DFT results

Calculations on MnIrAs [P6̄2m] with r2SCAN+rVV10 yield an E_form of -0.33 eV atom⁻¹.